Calculated properties

Si(OH)F2-OH + HF + HCl in water, Si-O bond cleavage, 3 extra explicit H2O, [preassociated etchant] = 1 M, associative mechanism / DLPNO-CCSD(T)/CBS//B3LYP-D4 plus ωB97M-V/SMD solvation (remark: this method missed its lab check) / Gibbs free energy of the reactant complex relative to the separated reactants at 25 °C 16.4 kJ mol⁻¹ / G_rel of the Si–F bond-forming, H-transfer transition state TS1 (25 °C, zero at separated reactants) 43.6 kJ mol⁻¹ / free-energy difference at 25 °C (first intermediate, an adduct, minus separated reactants) 14.3 kJ mol⁻¹ / Gibbs energy ΔG of transition state 2 (transfer of hydrogen) relative to the infinitely separated reactants at 25 °C 30.2 kJ mol⁻¹ / Gibbs energy ΔG of the 2nd intermediate (addition complex) relative to the infinitely separated reactants at 25 °C 1.7 kJ mol⁻¹ / relative Gibbs energy of TS3 (Si-O scission, 25 °C, separated reactants = 0) 18.5 kJ mol⁻¹
alpha-germanium selenide, point defect Si_i / r²SCAN+rVV10 (remark: this charge state isn't settled) / shortest Si–Se bond length, q = -2 2.24 angstrom
Si vacancy defect near the (111) Si/SiO2 interface, 7.8 Å into the Si from interface 2, at a site bonded to 4 Si / TASK (remark: one site in one model; a nearby site is lower; a lower state of another sort isn't counted; the same calculation in HSE06 missed its lab check) / defect level (0/-1) above EV of silicon 0.67 eV / defect level (-1/-2) above EV of silicon 0.80 eV
diamond (carbon), point defect Mo_C, charge 0, spin 1, about Td symmetry, nucleus: Mo with 12 C at 1.86 to 2.59 Å, part of the defect and with the most spin / DD-PBE0 on HSE06 geometries (remark: transition-metal guests' couplings missed their lab check; the orbital term is left out, and may be large) / isotropic ⁹⁵Mo hyperfine coupling a 45.3 MHz / anisotropic ⁹⁵Mo hyperfine constant b (A∥ = a + 2b) 0.00 MHz
the reaction SiH3N(CH3)2* → N(CH3)2* + SiH3* on Si-terminated NiSi2(111) precovered with 8.7 Cl per nm², 1.15 nm² cell / optB88-vdW//rev-vdW-DF2 (remark: the same calculation in rev-vdW-DF2 missed its lab check on clean surfaces' barriers; the surface itself rearranges) / activation barrier relative to the adsorbed reactant 3.10 eV / transition-state energy referenced to the vapour-phase reactant 2.56 eV
initially bare Ru(10-10), after adsorbing 1.1 S per nm², removal of one surface atom as Ru(g), 0.92 nm² cell / RPBE//r²SCAN+rVV10 (remark: not checked against measurements; an upper bound; its electronic state is in doubt; r2SCAN+rVV10's magnetism here may be an artefact) / lowest-energy removal cost among the sites examined, any ligands taken off the surface 6.92 eV
4H-silicon carbide (#186), Ge_Si-Si_C, at the h site of Si and the k site of C, spin moment 1 μB in charge state +1 and 0 μB in charge state 0 / DD-r²SCAN (remark: the same atoms are lower as another defect) / (+/0) donor level above the valence band 0.42 eV / donor ionization energy (+/0) 3.08 eV
zinc-blende CdTe (F-43m), Cu on Cd's site, net spin 1 μB at charge 0 and 0 μB at charge -1 / DD-r²SCAN + one-dimensional multiphonon theory with HSE06 coupling (remark: from an extrapolated curve; such values missed their lab check badly, and real capture can be far faster) / direct MPE hole capture cross section at 300 K (initial charge -1) 9.1e-16 cm²
BP (F-43m) with Se on 1.56% of the P sites (6.7×10²⁰ cm⁻³), periodic array of neutral dopants, at the undoped r2SCAN lattice, no spin-orbit coupling / HSE06 on r²SCAN geometries (remark: not checked against measurements) / EF − EC (rigid-band approximation, undoped host at the same electron concentration) 0.200 eV / density of states at the Fermi energy for a rigid-band model of the pristine host with equal electron density 5.2e+21 per eV per cm³
HfB2 (hafnium diboride) (#191), molybdenum diffusing by the vacancy mechanism, substitutional on the Hf site, paired with V_Hf / RPBE on r²SCAN geometries (remark: the same calculation in r2SCAN missed its lab check; may not be converged with the cell's size; a lower path may be missing) / Q at fixed vacancy concentration 5.84 eV
gas-phase abstraction reaction of B(CH3)3 with NH2 to give B(CH2)(CH3)2 and NH3 / PBE0-D3(BJ)//ωB97X-D3(BJ) (remark: the same calculation in ωB97M-V missed its lab check on activation energies) / 298 K activation enthalpy for the doublet channel measured from the separated-reactant asymptote 8.5 kJ mol⁻¹
tetragonal polymorph of Hf0.5Zr0.5O2 (P42/nmc) with 6.25% of its cation sites taken by La and 6.25% by Ta, in-plane lattice fixed to the polar phase's (001) plane at -2% biaxial strain, most stable orientation of this phase, one Hf14Zr14La2Ta2O64 special quasirandom structure / HSE06 on r²SCAN+rVV10 geometries (remark: the same calculation in r2SCAN+rVV10 missed its lab check) / energy relative to the polar orthorhombic Pca2_1 film 10.9 meV per formula unit
the reaction CoCp(CO)* → Co(Cp)* + CO* on Co(0001) / harmonic transition-state theory on rev-vdW-DF2 (remark: this method missed its lab check on barriers) / log10(kf/s⁻¹) at 200 °C 9.2 / log10(kf/s⁻¹) at 300 °C 9.9 / log10(kf/s⁻¹) at 400 °C 10.4 / log₁₀(k_−1/s⁻¹), reverse step, per site with θ = 1 for each reacting adsorbate, T = 300 °C 10.4
zinc-blende GaAs (F-43m), interstitial Au, net spin 1 μB at charge 0 and 0 μB at charge -1, in a metastable form at charge -1 / r2SCAN meta-GGA (remark: one charge is never the lowest (negative U); such values missed their lab check) / free-to-bound emission linewidth at 0 K (hole capture in charge state -1) 0.12 eV
AlN (aluminum nitride), Hf_Al-Sc_Al, charge +1, atom: Hf with 4 N at 2.01 to 2.04 Å, part of the defect / r²SCAN ΔSCF (remark: such values missed their lab check, which had only other elements; the frozen core may make Hf's shifts 10 to 20% too large) / Hf 4f core-level binding energy shift relative to substitutional Hf on the Al site in charge state +1 -0.11 eV / Hf 4f BE shift due to initial-state effects, relative to the Hf-on-Al defect at q = +1 -0.10 eV / final-state contribution to the Hf 4f core-level shift relative to Hf on the Al site in charge state +1 -0.01 eV
CH2OH adsorbed on the (110) face of molybdenum with an existing adlayer of 2.3 EtCp/nm², periodic surface cell of 1.75 square nanometres / r²SCAN+rVV10//rev-vdW-DF2 (remark: the same calculation in rev-vdW-DF2 missed its lab check on clean surfaces; the clean surface's cell may differ in width) / adsorption energy relative to that on the clean surface (positive = destabilized) 0.29 eV
a-InGaZnO4 surface at a coverage of 6.9 OH/nm², band of the bend of OH bonded to In and Zn (the higher in wavenumber of 2 such; one mode per cell) at the reacting site before the step O-H* + AlMe3 → O-AlMe2* + CH4, slab model with a cell area of 1.2 nm² / rev-vdW-DF2 (remark: not checked against measurements; one small patch, and a learned potential made the glass) / out-of-plane IR intensity per cell 1.5 km/mol
In-Ga-Zn oxide (amorphous, 2:3:1 metal atomic ratio), O atom (bonded to 1 In and 2 Ga; 3.41 Å from the defect) at interstitial H (charge +1; as a hydroxyl; nearest metals Ga at 2.6 Å, In at 2.7 Å, In at 2.7 Å, Zn at 3.2 Å and Ga at 3.2 Å) / r2SCAN meta-GGA (remark: not checked against measurements; a learned potential made the glass; includes a lasting rearrangement of the glass; without the cell's charged background, about 0.2 eV higher per unit of positive charge; with the core hole its sign may differ) / O 1s XPS binding energy shift (initial-state approximation) referenced to the mean of all O sites in the defect-free film -0.23 eV / initial-state O 1s core-level binding energy shift relative to the same atom in the defect-free structure -0.01 eV
the gas-phase oxidative addition Rh(acac) + GeH4 → RhH(GeH3)(acac), acac: acetylacetonate / ωB97M-V//ωB97X-D3(BJ) (remark: this method missed its lab check on transition metals' reaction enthalpies; a ground state's spin is unsure; a species has a lower, rearranged form; the bond is only partly broken in the product) / molar reaction enthalpy ΔrH at T = 298 K -136.4 kJ mol⁻¹ / reaction free energy ΔG at 100 °C and 1 bar -79.1 kJ mol⁻¹ / reaction free energy ΔG at 200 °C and 1 bar -63.2 kJ mol⁻¹ / reaction free energy ΔG at 300 °C and 1 bar -47.4 kJ mol⁻¹ / reaction free energy ΔG at 400 °C and 1 bar -31.7 kJ mol⁻¹
β-Si3N4(0001) with respective NH2 and NH surface densities of 6.0 and 6.0 nm⁻², reaction N-H* + N-AlMe(OiPr)* → (N)2Al(OiPr)* + CH4 (later ligand exchange; following N-H* + AlMe2(OiPr) → N-AlMe(OiPr)* + CH4; the grafted Al is bonded to one N and two NH2 of the surface), computational cell spanning 1.50 nm^2 / transition-state theory on rev-vdW-DF2//r²SCAN+rVV10 (remark: r2SCAN+rVV10 missed its lab check on barriers; a higher saddle may lie on the way; other bonds change too) / log₁₀[k(100 °C)/s⁻¹] for the barrier-crossing step 1.0 / log₁₀[k(200 °C)/s⁻¹] for the barrier-crossing step 3.6 / log₁₀[k(300 °C)/s⁻¹] for the barrier-crossing step 5.3 / log₁₀[k(400 °C)/s⁻¹] for the barrier-crossing step 6.5
regular O atom (as a self-trapping site) near the interface of amorphous HfO2 on amorphous SiO2, 1.1 Å from interface 1 in a-HfO2, coordinated by 2 Hf / HSE06 hybrid DFT (remark: one site in one model; the glass itself may hold the carrier; this method missed its lab check) / trap energy ET − EV for the +2/0 transition, with respect to the a-HfO2 valence band 0.35 eV / (+2/0) charge transition level below the CBM of amorphous HfO2 5.20 eV / trap energy ET − EV for the +2/0 transition, with respect to the a-SiO2 valence band 1.17 eV / (+2/0) charge transition level below the CBM of amorphous SiO2 6.30 eV
SiO2/4H-SiC(11-20) stack, Si atom (bonded to 2 O at 1.62 to 1.68 Å, 1 C at 1.94 Å and 1 Si at 2.43 Å; 1.3 Å from the defect's centre; 0.6 Å into the amorphous SiO2 from the interface) at an O vacancy (charge 0; 0.6 Å into the amorphous SiO2 from the interface) in a stack / r²SCAN ΔSCF on HSE06 geometries (remark: atoms' shifts narrowly missed their lab check; one small model of the interface; the frozen core made Si's shifts 12% too large in test molecules; includes this model's interface dipole) / Si 2p binding energy minus its average over interior sites of the 4H-SiC without the defect 0.86 eV
m-hafnium oxide, La_Hf-H_i, charge -2, atom: O with 2 Hf at 1.98 to 2.08 Å, 1 La at 2.28 Å and 1 O at 2.42 Å, 2.3 Å from the defect / r²SCAN ΔSCF (remark: such values missed their lab check) / O 1s core-level shift relative to the same site in the perfect crystal -1.02 eV / O 1s BE shift referenced to the mean over O sites in the pristine host -1.26 eV / initial-state term of ΔEB(O 1s) (defective minus perfect crystal, same site) -0.89 eV / final-state relaxation contribution to the O 1s BE shift from the perfect-lattice value at the same site -0.13 eV
pristine W(110), N atom (bonded to 2 C and Hf, and to W of the surface) of intact adsorbed HfCp(NMe2)3, adsorption density 0.88 nm⁻² / PBEsol ΔSCF on r²SCAN+rVV10 geometries (remark: its lab check passed, but had no case like this; partly dissociated, with a bond stretched by over 18%) / N 1s core-level binding energy relative to EF (calibrated against one experimental peak) 398.67 eV
(Gd,Ge):Hf0.5Zr0.5O2, tetragonal P42/nmc, 6.25% Gd plus 3.12% Ge cation-site substitution with compensating vacancies on 1.56% of O sites, no applied stress, one SQS realization with cell contents Zr15Hf14Gd2GeO63 / r2SCAN meta-GGA (remark: the same calculation in r2SCAN+rVV10 missed its lab check) / average clamped static dielectric constant 40.1 / lowest eigenvalue of the clamped static dielectric tensor 20.3 / second-largest principal static permittivity at constant strain 47.6 / greatest principal value of the static relative permittivity tensor at zero strain change 52.2
IrAl (#221), point defect Sn_Al / r2SCAN meta-GGA / net Bader charge of tin 1.08 e / atomic magnetic moment of tin 0 μ_B / relaxation volume 8.5 Å^3 / shortest Sn-Ir interatomic distance 2.65 angstrom / shortest Sn-Al interatomic distance 3.03 angstrom
TiN(111) with a full NH adlayer extending the nitrogen sublattice, C atom (in C5H5Mg; bonded to H, 2 C and Mg; one of 5 alike) of the adsorbed product of the step N-H* + MgCp2 → N-Mg(C5H5)* + CpH, adsorption density 1.08 nm⁻² / r²SCAN on r²SCAN+rVV10 geometries (remark: an idealized termination; the product may have lower forms; the hole is probably overscreened in this small cell) / final-state partial charge on C from Bader analysis, including the charge of the core hole -1.29 e / adsorbate Bader electron gain in the core-hole state (overstates charge transfer) 0.45
CF2/α-quartz SiO2(0001) (9.7 F nm⁻²), adsorbed as the whole molecule, 0.70 per square nanometre / r²SCAN+rVV10 (remark: at best metastable, as a reacted form is lower in r2SCAN+rVV10) / shortest non-bonded adsorbate C to surface Si distance 3.15 angstrom / largest change in C–F bond distance upon adsorption -0.005 angstrom
alpha-quartz germanium dioxide, Y_Ge-V_O, energetically preferred configuration in each charge state / DD-r²SCAN (remark: not checked against measurements) / relaxation volume ΔV_rel of the +1 charge state, Fermi energy at the valence band edge -0.3 Å^3 / relaxation volume of the defect with charge +1, electron chemical potential at the CBM 7.3 Å^3 / slope of defect formation energy vs. (001) biaxial tensile strain, charge state +1, Fermi level at VBM 1 meV/% / strain sensitivity of the defect formation energy under [100] uniaxial tensile stress, signed minimum over orientations (q = +1, Fermi level at VBM) -14 meV/% / upper limit over orientations of the formation energy vs. tensile strain slope, uniaxial stress along [100], charge +1, Fermi energy at the valence band edge 15 meV/%
amorphous In-Zn oxide (In:Zn = 2:1), In atom (bonded to 5 O at 2.04 to 2.15 Å), defect-free, quenched sample 8 / r2SCAN meta-GGA (remark: such values missed their lab check, which had only other elements; a learned potential made the glass) / ¹¹⁵In quadrupolar coupling constant C_Q 226 MHz / EFG tensor asymmetry 0.45
In-Ga-Zn oxide (amorphous, 3:2:1 metal atomic ratio), O atom (bonded to 2 In, 1 Ga and 1 Zn; to 1 In, 1 Ga and 1 Zn without the defect; 3.93 Å from the defect) at an O vacancy with one H 2.3 Å away (charge -1; as H on metal; the missing O was bonded to 2 In and 2 Ga; the metals nearest to the vacant site are In at 1.8 Å, Ga at 2.2 Å, In at 2.4 Å, Ga at 2.4 Å and In at 2.8 Å) / HSE06 on r²SCAN geometries (remark: such values missed their lab check; a learned potential made the glass; metals trap two of the electrons, and in HSE06 such forms are almost never as stable as charge +1) / ¹⁷O NMR quadrupolar coupling parameter C_Q -2.59 MHz
ScF3(100) at its fivefold site, ligand transfer F* + BBr3 → Br* + BFBr2, which hands Br to a top Sc atom (originally bonded to 5 F), 1.62 nm² cell / transition-state theory on HSE06-D3(BJ)//r²SCAN+rVV10 (remark: r2SCAN+rVV10 missed its lab check on barriers; a higher saddle may lie on the way; a lower path may exist; the products lie above the transition state; the saddle covers only a later part of the step) / log10 k (k in s⁻¹) at 150 °C, starting from the adsorbed state 8.8 / log10 k (k in s⁻¹) at 250 °C, starting from the adsorbed state 9.5 / log10 k (k in s⁻¹) at 350 °C, starting from the adsorbed state 10.1